{"compound": "4H-SiC", "system": "nearest-neighbor Cl_C–v_Si pair, Si_h–C_k site pair, total magnetization 1 μ_B (q = +2) and 2 μ_B (q = +1)", "method": "r²SCAN", "remark": "the spin is unsure; may be a broken-symmetry spin state; such energies were too low in their lab check", "vertical emission energy for radiative capture of an electron by the defect in charge state +2 [eV]": 1.92, "vertical photoionization energy for electron emission from charge state +1 [eV]": 2.42, "vertical emission energy for radiative hole capture at charge state +1 [eV]": 0.18, "vertical photoionisation energy for hole release from charge state +2 [eV]": 0.69}
{"compound": "C on O's site with added H near the interface of amorphous HfO2 on amorphous InGaZnO4", "system": "1.0 Å into the amorphous InGaZnO4 from interface 2", "method": "HSE", "remark": "one site in one model; includes a wider rearrangement of the stack; the passivant doesn't stay bonded at the defect; an unsure charge correction; not checked against measurements", "H dissociation energy to interstitial H 5.8 Å into a-InGaZnO4, EF at the VBM of a-InGaZnO4 [eV]": -0.76, "H binding energy relative to interstitial H 5.8 Å into a-InGaZnO4, positive if bound, EF at midgap of a-InGaZnO4 [eV]": -0.76, "energy to release H to an interstitial site 5.8 Å into amorphous InGaZnO4, Fermi level at the CBM of amorphous InGaZnO4 [eV]": -0.15}
{"compound": "wurtzite GaN", "system": "nearest-neighbor Al_Ga–v_Ga pair, spin magnetic moments of 2 and 1 μB in charge states -1 and -2, respectively", "method": "DD-r2SCAN", "transition level ε(-2/-1) measured from the VBM [eV]": 2.09, "transition level ε(-2/-1) measured down from the CBM [eV]": 1.60}
{"compound": "In-Ga-O in the amorphous phase (In:Ga at. ratio 2:1)", "system": "O atom (bonded to 4 In at 2.06 to 2.42 Å), quenched structure 8, no defects", "method": "HSE06 on r2SCAN geometries", "remark": "such values missed their lab check; a learned potential made the glass; the sign means little, as η is near 1", "¹⁷O C_Q [MHz]": 2.36}
{"compound": "wurtzite AlN", "space_group": "P63mc", "system": "C on N's site next to Mg on Al's site, charge -1, spin 1/2, about C3v symmetry, nucleus: Al with 4 N at 1.88 to 1.90 Å, 4.25 Å from the atom with the most spin, mean of 6 alike", "method": "HSE", "²⁷Al quadrupolar coupling constant [MHz]": 1.84, "η": 0.63, "local spin population from Voronoi analysis [electrons]": 0.002, "p-projected spin magnetization within the atom's PAW sphere [electrons]": 0.001}
{"compound": "ZrCp(NMe2)3 adsorbed on bare GaAs(110)", "system": "coverage 0.74 per nm², intact", "method": "rev-vdW-DF2//r2SCAN+rVV10", "remark": "the same calculation in r2SCAN+rVV10 missed its lab check", "binding energy to the surface (negative if bound) [eV]": -1.17}
{"compound": "clean wurtzite ZnO(10-10) slab", "system": "ordered monolayer of the phosphonic acid C11H25O3P (R-PO(OH)2 → RPO3H* + H*, R = undecyl, H* on a surface anion), Γ = 3.98 molecules nm⁻², 2/cell", "method": "r2SCAN+rVV10 on rev-vdW-DF2 geometries", "remark": "not checked against measurements; a proton has passed between the heads, so the equation gives their average form", "energy change per molecule on reaction of the gas with the uncoated surface (negative if energy is released) [eV]": -3.98}
{"compound": "bare Ti(0001)", "system": "O atom (in O2Ru; bonded to Ru, and to 3 Ti of the surface; one of 2 alike) of reacted RuO4 (split into ORu (on Ti) and 3 × O (on Ti)), coverage 0.84 per nm²", "method": "r2SCAN on r2SCAN+rVV10 geometries", "remark": "other products may be lower", "net Bader charge of the oxygen atom in the ground state [e]": -1.24, "O Bader charge (core-hole state, incl. hole charge) [e]": -0.81, "ΔN_Bader of the adsorbate (core-hole state minus ground state, overestimates charge transfer)": 0.66}
{"compound": "amorphous In-Ga-Zn oxide (In:Ga:Zn = 1:4:1)", "system": "O atom (neighbours Ga at 1.79 Å (which has 3 O), Zn at 1.92 Å (4 O), In at 2.22 Å (6 O); 2.28 Å from the defect) at an O vacancy holding one H (charge +1; as H on metal; the missing O was bonded to 1 In, 1 Ga and 1 Zn; nearest metals Ga at 1.9 Å, In at 2.1 Å, Zn at 2.2 Å, Ga at 3.5 Å and Zn at 3.6 Å)", "method": "r2SCAN ΔSCF", "remark": "not checked against measurements; a learned potential made the glass; without the cell's charged background, about 0.2 eV higher per unit of positive charge", "O 1s XPS binding energy shift vs. the mean over O atoms in the defect-free film [eV]": -0.53}
{"compound": "V2N", "space_group": "P-31m", "system": "Pd diffusing by the vacancy mechanism, replacing vanadium, with a vanadium-site vacancy as its partner", "method": "r²SCAN", "remark": "this method missed its lab check", "activation energy of diffusion at a fixed vacancy concentration [eV]": 2.28}
{"compound": "hydroxylated m-ZrO2(001) surface at a bridging OH coverage of 7.5 nm⁻²", "system": "band of the rock of CH3 bonded to Si (mixed with the antisymmetric Si-C stretch of CH3 bonded to Si; the 2nd highest in wavenumber of 3 such; 2 modes per cell) at the reacting site after the step O-H* + SiMe3(NMe2) → O-SiMe3* + HNMe2, simulation cell of 1.1 nm²", "method": "GGA-PBEsol", "remark": "such values missed their lab check in r2SCAN+rVV10; the product may have lower forms", "harmonic freq. (intensity-weighted avg.) [1/cm]": 737}
{"compound": "Al3Zr", "space_group": "I4/mmm", "system": "D0₂₃ structure, (001)[110] shear, all other stresses relaxed", "method": "r²SCAN", "shear-induced dilatation at 19.2% shear strain [%]": 3.2, "shear-induced dilatation at 21% shear strain [%]": 3.8, "shear-induced dilatation at 24.5% shear strain [%]": 5.1}
{"compound": "clean iridium (111) surface", "system": "ordered monolayer of the phosphonic acid C12H24F3O3P (R-PO(OH)2 → RPO3H* + ½ H2, R = 12,12,12-trifluorododecyl), Γ = 3.14 molecules nm⁻², 1/cell", "method": "optB88-vdW on rev-vdW-DF2 geometries", "remark": "not checked against measurements; a thicker slab probably binds a little more strongly", "energy change per molecule on reaction of the gas with the uncoated surface (negative if energy is released) [eV]": -2.73}
{"compound": "substitutional Cl on the O site in amorphous In-Zn-O (In:Zn = 5:1)", "method": "r²SCAN", "remark": "a learned potential made the glass; not checked against measurements; the sites that gave a value needn't be typical; some of the neutral vacancies are shallow in r2SCAN, and may ionise in a larger cell", "standard deviation over sites of the Fermi level, counted upwards from the conduction band minimum, at which the ion takes two electrons and parts into a neutral O vacancy and a distant ion (charge +1) [eV]": 0.47}
{"compound": "a shorted capacitor of wurtzite Al0.86Sc0.14N (0001) between WSi2(110) electrodes", "system": "8 cation planes thick, ordered alloy with zigzag chains of the rarer cation, tetragonal WSi2 strained to fit the film, abrupt single-domain model", "method": "LDA on r2SCAN+rVV10 geometries", "remark": "the same calculation in r2SCAN+rVV10 missed its lab check; the electrode is strained by up to 7.7%; an electrode reconstructed; includes any change in the interface's bonding", "change in electron barrier height on polarisation reversal (pointing away from the electrode minus towards it) [eV]": -0.37}
{"compound": "Si_Ta at the (10-12) twin boundary of WC-type TaN", "system": "Γ = 1/0.69 atoms/nm²", "method": "r²SCAN", "remark": "not checked against measurements", "free-surface minus interface segregation energy per solute atom (Rice-Wang, negative = embrittling), with the solute at its as-cleaved surface site [eV]": -0.73, "Δ(2γ_int), solute left at its as-cleaved site [J/m^2]": -0.17, "surface segregation energy from a substitutional site in bulk TaN, solute left at its as-cleaved site (negative if bound) [eV]": -2.72}